{"formula": "chalcopyrite zinc germanium arsenide", "sg": "I-42d, no. 122", "xc": "r2SCAN with spin-orbit coupling", "r2SCAN overall share of valence-band-edge spins along a single axis [%]": 50, "r2SCAN spin splitting at the conduction band minimum [meV]": 0.000, "r2SCAN k-linear spin-splitting coefficient at the CBM [eV Å]": 0.03, "Rashba-like share of the spin pattern at the bottom of the conduction band (r2SCAN meta-GGA) [%]": 0.00, "valley splitting at the valence band maximum (r2SCAN) [meV]": 0.000}